{"formula": "MgCuCeS3", "sg": "P2_1/m, no. 11", "xc": "r2SCAN shifted to the HSE06 gap", "refractive index at 589 nm (at 3° from b)": 2.14, "refractive index at 589 nm (at 37° from a)": 2.56, "refractive index at 589 nm (at 23° from c)": 2.70}
{"formula": "Ba2Te2S5", "sg": "P-1, no. 2", "xc": "r2SCAN+rVV10 shifted to the HSE06 gap", "refractive index at 589 nm (at 34° from c)": 1.67, "refractive index at 589 nm (at 40° from b)": 2.33, "refractive index at 589 nm (at 18° from a)": 3.05}
{"formula": "Nb5LaK2O15", "sg": "P4/mbm, no. 127", "xc": "r2SCAN shifted to the HSE06 gap", "refractive index at 589 nm (across c)": 2.29, "refractive index at 589 nm (along c)": 2.32}
{"formula": "TcTlKCl6", "sg": "P-31c, no. 163", "xc": "r2SCAN+rVV10 shifted to the HSE06 gap", "refractive index at 589 nm (across c)": 2.08, "refractive index at 589 nm (along c)": 2.07}
{"formula": "Sn2CaTe3", "sg": "Immm, no. 71", "xc": "r2SCAN+rVV10 shifted to the HSE06 gap", "refractive index at 589 nm (along a)": 5.20, "refractive index at 589 nm (along b)": 3.04, "refractive index at 589 nm (along c)": 5.41}
{"formula": "Cu6TaVS8", "sg": "P-4m2", "xc": "r2SCAN shifted to the HSE06 gap", "refractive index at 589 nm (across c)": 2.82, "refractive index at 589 nm (along c)": 2.83}
{"formula": "CmVO3", "sg": "Pnma, no. 62", "xc": "r2SCAN+U shifted to the HSE06 gap", "refractive index at 589 nm (along a)": 2.49, "refractive index at 589 nm (along b)": 2.38, "refractive index at 589 nm (along c)": 2.52}
{"formula": "Al2SrS4", "sg": "Fddd, no. 70", "xc": "r2SCAN shifted to the HSE06 gap", "refractive index at 589 nm (along a)": 2.17, "refractive index at 589 nm (along b)": 2.15, "refractive index at 589 nm (along c)": 2.10}
{"formula": "NASICON-type RbHf2P3O12", "xc": "r2SCAN shifted to the HSE06 gap", "refractive index at 589 nm (across c)": 1.65, "refractive index at 589 nm (along c)": 1.67}
{"formula": "AgSbS2", "sg": "Pnma, no. 62", "xc": "r2SCAN shifted to the HSE06 gap", "refractive index at 589 nm (along a)": 3.26, "refractive index at 589 nm (along b)": 3.90, "refractive index at 589 nm (along c)": 3.69}
{"formula": "Ruddlesden–Popper Zr2Ba3O7", "xc": "r2SCAN shifted to the HSE06 gap", "refractive index at 589 nm (across c)": 2.03, "refractive index at 589 nm (along c)": 2.06}
{"formula": "UCaCsCl6", "sg": "P-31c, no. 163", "xc": "r2SCAN+U shifted to the HSE06 gap", "refractive index at 589 nm (across c)": 1.64, "refractive index at 589 nm (along c)": 1.62}